Computed values

cobalt zinc tin oxide CoZnSnO₄ (space group Imma) | HISS | largest single-site spin moment (m_max): 2.699 μ_B
indium niobium oxide InNbO₄ (space group P2/c), Se(In), 1 in 4 | HSE12 (remark: doubtful: the result may have an error that comes from the set-up or the analysis) | largest single-site spin moment (m_max): 0.253 μ_B
orthorhombic perovskite RuCaO₃, (001) surface plane, 7.9 Å film | HSE06 (remark: doubtful: the result may have an error that comes from the set-up or the analysis) | largest single-site spin moment (m_max): 1.242 μ_B
VRb₂F₂Br₄ (space group I4/mmm) | r2SCAN | largest single-site spin moment (m_max): 0.984 μ_B
CrK₂OF₅ (space group C2/c) | LDA+U | largest single-site spin moment (m_max): 1.099 μ_B
FeCoNi2 (space group P-3m1), (11-20) surface, 4.9 Å film | HSE06 | largest single-site spin moment (m_max): 3.345 μ_B
plutonium iridium rhodium boride Pu₂Ir₃Rh₃B₄ (space group P6/mmm), Zr(Pu) (next to 6 B, 2 Pu and 12 Rh), 1 in 4 | PBEsol (remark: doubtful) | largest single-site spin moment (m_max): 4.729 μ_B
rhombohedral CrCl₃, freestanding sheet, 2 layers | r²SCAN+rVV10 | largest single-site spin moment (m_max): 2.955 μ_B
MnCo₄AgTe₂Se₆ (space group R3m) | HSE06 | largest single-site spin moment (m_max): 4.310 μ_B
CdI2-type VBr₂ (space group P3̄m1), freestanding sheet, 1 layer | rVV10 (remark: not the ground state) | largest single-site spin moment (m_max): 2.688 μ_B
triclinic CuWO4 (space group P-1), Bi substituting for Cu, 1 in 4 | PBEsol (remark: not the ground state) | largest single-site spin moment (m_max): 0.463 μ_B
barium rhodium fluoride BaRh₂F₁₂ (space group P1̄) | r²SCAN+D3(BJ) | largest single-site spin moment (m_max): 1.056 μ_B
SrSiO₃ (space group Pm3̄m), Ir(Si), 1 in 8 | r2SCAN (remark: doubtful: differences from other cells or methods may come from unequal k-meshes, smearings or other settings) | largest single-site spin moment (m_max): 0.431 μ_B
radium yttrium osmium oxide Ra₂YOsO₆ (space group Fm3̄m) | r²SCAN+D3(BJ) (remark: not the ground state) | largest single-site spin moment (m_max): 1.605 μ_B
sodium chromium selenide NaCrSe₂ (space group P3̄m1) | WC | largest single-site spin moment (m_max): 2.816 μ_B; vs measured: NaCrSe2 (R-3m): ordered moment = 2.36 μB (for Cr, powder neutron diffraction)
hafnium chromium nitride Hf₃Cr₂N₅ (space group I4/mmm), (110) surface plane, 8.8 Å film | HSE06 | largest single-site spin moment (m_max): 3.279 μ_B
thallium manganese tin chloride Tl₂MnSnCl₆ (space group R3̄), (112̄0) surface plane, 3.7 Å film | r2SCAN (remark: not the ground state; doubtful: the result may have an error that comes from the set-up or the analysis) | largest single-site spin moment (m_max): 4.418 μ_B
KCrO2 (space group P63/mmc), (11-20) surface, 6.1 Å film | PBEsol (remark: not the ground state) | largest single-site spin moment (m_max): 2.478 μ_B
BaIrSbO6 (space group P312) | PBEsol+SOC | largest single-site spin moment (m_max): 0.808 μ_B | largest magnitude of the atomic orbital moment μL: 0.172 μ_B
Fe-Co-Ga compound FeCo₃Ga₂ (space group P4/mmm), (110) surface plane, 4.0 Å film | HSE12s | largest single-site spin moment (m_max): 3.428 μ_B
CmSe2 (space group P4/nmm), Br substituting for Se (8-fold site), 1 in 16 | HSE06 | largest single-site spin moment (m_max): 6.830 μ_B
indium manganese iodide InMnI₃ (space group C2/m), (001) surface plane, 10.6 Å film | r2SCAN (remark: not the ground state) | largest single-site spin moment (m_max): 4.391 μ_B
HoSI (space group Pmmn) | rVV10+SOC | largest single-site spin moment (m_max): 3.619 μ_B | largest magnitude of the atomic orbital moment μL: 1.723 μ_B
ZnN₂H₄Te (space group P2₁), neutral V(H) (site 1 of 4), 32-atom cell | PBEsol (remark: doubtful: the result may have an error that comes from the set-up or the analysis) | largest single-site spin moment (m_max): 0.211 μ_B